{"formula": "rs-ZnO with 4.17% La and 2.08% charge-compensating vacancies on the cation sites", "case": "no applied stress, one SQS realization with cell contents Zn₄₅La₂O₄₈", "xc": "r2SCAN+rVV10", "mean atomic charge of La from Bader analysis [e]": 2.06, "mean atomic charge of Zn from Bader analysis [e]": 1.33, "mean atomic charge of O from Bader analysis [e]": -1.33}
{"formula": "Si(100)-2×1 surface saturated with H–Si–Si–OH dimers, all oriented the same way within a row", "case": "C atom (in a molecule with no bond to the surface; bonded to H and 2 N) of intact adsorbed imidazole, adsorbed at an areal density of 0.85/nm²", "xc": "HSE06 ΔSCF on r2SCAN+rVV10 geometries", "remark": "not checked against measurements; the surface is metastable, as it has a lower form", "core-level C 1s binding-energy shift (relative to C bonded to H and 2 N in gaseous imidazole) [eV]": -0.42}
{"formula": "near-interface Ge2O≡Ge• center with added Cl in Al₂O₃/Ge(001)", "case": "depth 0.2 Å in the Ge, lower (001) face against Al₂O₃, interface 2", "xc": "HISS", "remark": "one site in one model; shallow levels aren't counted; a lower structure may be missing", "equilibrium charge state for any Fermi level position in the Ge gap [e]": 0.00}
{"formula": "Te diffusion in bulk Rh", "xc": "DFT-PBEsol", "remark": "the same calculation in r2SCAN missed its lab check", "migration energy of the Te–vacancy pair on Rh sites [eV]": 2.05}
{"formula": "(10-10) surface of β-Si₃N₄ terminated by NH₂ (4.5 nm⁻²) and NH (4.5 nm⁻²)", "case": "etch step (*N)2Si(OH)2 + H2O(g) → (*N)Si(OH)3 + *NH (H2O breaking the Si-N back bond; once the site has reacted with 1 H2O), A_cell = 1.32 nm²", "xc": "transition-state theory on HSE06-D3(BJ)//r2SCAN+rVV10", "remark": "r2SCAN+rVV10 missed its lab check on barriers; a lower path may exist", "log₁₀[r(1 Torr, 25 °C)/s⁻¹] for reaction from the gas phase (r per free site)": -28.1, "log₁₀[r(1 Torr, 250 °C)/s⁻¹] for reaction from the gas phase (r per free site)": -15.2, "log₁₀[r(1 Torr, 600 °C)/s⁻¹] for reaction from the gas phase (r per free site)": -8.3, "log10 of the elementary-step rate constant in s⁻¹ from the adsorbed state at T = 25 °C": -27.5, "log10 of the elementary-step rate constant in s⁻¹ from the adsorbed state at T = 250 °C": -10.6, "log10 of the elementary-step rate constant in s⁻¹ from the adsorbed state at T = 600 °C": -1.7}
{"formula": "acid-promoted hydrolysis of the Hf–N linkage in Hf(OH)₃-NHHf(OH)₃, a molecular model of surface-oxidised hafnium nitride, by H₃O⁺ in the aqueous phase", "case": "3 extra explicit H2O, [etchant] = 1 M, hydrolysis pathway", "xc": "PBE0-D3(BJ)/SMD//B3LYP-D4", "remark": "this method missed its lab check; the vibrations don't confirm a saddle; includes the metal's uptake of water; the metal may hold too few waters; forms with a further bridge, which can be much lower, were left out", "free energy change from the separate reactants to the Hf-N bond-breaking transition state at 25 °C [kJ/mol]": -114.4}
{"formula": "amorphous oxide of In and Ga in the atomic ratio 3:1", "case": "In atom (bonded to 7 O; to 6 O without the defect; 2.82 Å from the defect) at interstitial H (charge -1; as a hydroxyl; nearest metals In at 2.5 Å, In at 2.5 Å, In at 2.6 Å, In at 2.8 Å and In at 3.2 Å)", "xc": "DFT-r2SCAN", "remark": "such values missed their lab check, which had only other elements; a learned potential made the glass; metals trap two of the electrons, and in HSE06 such forms are almost never as stable as charge +1; includes a lasting rearrangement of the glass; the sign means little, as η is near 1", "¹¹⁵In quadrupolar coupling constant C_Q [MHz]": 119, "EFG asymmetry parameter η": 0.93}
{"formula": "3C-SiC(001)-2×1:H", "case": "reaction NH2(g) + H* → NH3(g) (abstraction by a radical) at a surface Si atom, in-plane supercell area 1.52 nm²", "xc": "r2SCAN+rVV10", "zero-point correction to ETS, with the separated reactants as the zero of energy [eV]": 0.03, "change in zero-point energy from the separated reactants to the separated products [eV]": 0.18}
{"formula": "amorphous oxide of In and Zn in the atomic ratio 5:1", "case": "O atom (bonded to 4 In; 3.60 Å from the defect) at interstitial H (charge +1; as a hydroxyl; nearest metals Zn at 2.4 Å, In at 2.6 Å, In at 2.7 Å, In at 3.0 Å and In at 3.1 Å)", "xc": "LAK on r2SCAN geometries", "remark": "such values missed their lab check; a learned potential made the glass", "¹⁷O C_Q [MHz]": 1.85}
{"formula": "SiO₂/GaN (polar faces)", "case": "Si atom (bonded to 3 O at 1.60 to 1.97 Å and 1 Si at 2.39 Å; 0.9 Å from the defect's centre; 2.0 Å into the amorphous SiO2 from the interface at the N face (000-1) of GaN) at an O vacancy (charge 0; 2.7 Å into the amorphous SiO2 from the interface at the N face (000-1) of GaN) in a stack", "xc": "PBEsol ΔSCF on HSE06 geometries", "remark": "atoms' shifts narrowly missed their lab check; one small model of the interface; the frozen core made Si's shifts 12% too large in test molecules", "silicon 2p binding energy minus its average over the interior of the amorphous SiO₂ lacking the defect [eV]": -0.20, "Si 2p binding energy shift due to initial-state effects, relative to the line averaged over the interior of the amorphous SiO₂ before the defect is introduced [eV]": 0.73, "core-hole relaxation contribution to the Si 2p chemical shift vs. the defect-free a-SiO₂ interior average [eV]": -0.93}
{"formula": "bilayer of BiTeCl (Te-Bi-Cl from the bottom) on BiTeCl (Cl-Bi-Te from the bottom) in AcB AcB stacking", "case": "site order: bottom to top, uppercase = anion", "xc": "DFT (LDA)", "remark": "not checked against measurements", "E_VBM − E_vac (top side) [eV]": -6.290, "CB edge position vs. top vacuum level [eV]": -5.207}
{"formula": "non-crystalline HfO₂ layer over a non-crystalline SiO₂ underlayer", "case": "interstitial O (charge 0; 1.8 Å into the amorphous HfO2 from the interface; nearest its centre are O at 0.0 Å, Hf at 2.1 Å and Hf at 2.2 Å) in a stack", "xc": "PBEsol on HSE06 geometries", "remark": "atoms' shifts narrowly missed their lab check; one small model of the interface; includes a wider rearrangement of the stack; atoms move off their sites", "defect-induced initial-state O 1s binding-energy shift for one atom 3.1 Å from the defect center (highest value among 3 site types at that distance) [eV]": 2.54, "Si 2p ΔBE due to the defect (initial state, single atom, r = 3.1 Å from the defect centre) [eV]": 0.25, "O 1s ΔBE due to the defect (initial state, single atom, r = 3.4 Å from the defect centre) [eV]": 0.20}
{"formula": "α-cristobalite SiO2(101) with 4.9 single silanols per nm²", "case": "reaction O-GaCl2* + H2O → O-GaCl(OH)* + HCl (co-reactant's ligand exchange; following O-H* + GaCl3 → O-GaCl2* + HCl; the grafted Ga is bonded to one O and one OH of the surface), 1.63 nm² cell", "xc": "rev-vdW-DF2//r2SCAN+rVV10", "remark": "r2SCAN+rVV10 missed its lab check on barriers; a higher saddle may lie on the way", "forward barrier from the adsorbed state [eV]": 1.33, "E(TS) − E(separated reactants) [eV]": 0.43, "reverse barrier from the adsorbed products [eV]": 0.18, "overall activation energy (maximum energy increase from any state to any later state, including desorption) [eV]": 1.33}
{"formula": "rutile TiO2", "sg": "P42/mnm", "case": "vanadium (V, which isn't a vacancy) on Ti's site, charge -1, spin 1, about D2h symmetry, nucleus: Ti with 6 O at 1.93 to 2.00 Å, 3.57 Å from the atom with the most spin, mean of 4 alike", "xc": "r2SCAN on HSE06 geometries", "atomic spin population (Voronoi partitioning) [electrons]": 0.008}
{"formula": "o-Hf₀.₅Zr₀.₅O₂(100) on a-SiO₂", "case": "O atom (bonded to 1 Si at 1.58 Å and 1 Hf at 2.07 Å with an angle of 97°; 4.7 Å from the defect's centre; 0.5 Å into the amorphous SiO2 from the interface) at an O vacancy (charge 0; 3.0 Å into the orthorhombic Hf0.5Zr0.5O2 from the interface) in a stack", "xc": "PBEsol ΔSCF on HSE06 geometries", "remark": "atoms' shifts narrowly missed their lab check; one small model of the interface; the alloy is an ordered stand-in", "defect-induced shift in the O 1s binding energy of the same atom [eV]": 0.00, "O 1s binding-energy shift excluding final-state screening, vs. the same atom with no defect [eV]": 0.03, "final-state (screening) contribution to the O 1s binding energy shift relative to the same atom in the defect-free structure [eV]": -0.03}
{"formula": "SiO2 on 4H-SiC(1-100)", "case": "C atom (bonded to 4 Si at 1.82 to 2.00 Å; 2.0 Å from the defect's centre; 0.3 Å into the 4H-SiC from the interface) at a Si dangling bond (backed by three C) (charge -1; at the interface) in a stack", "xc": "HSE06 ΔSCF", "remark": "atoms' shifts narrowly missed their lab check; one small model of the interface", "C 1s binding energy shift with respect to the average in the interior of defect-free 4H-SiC [eV]": -0.89}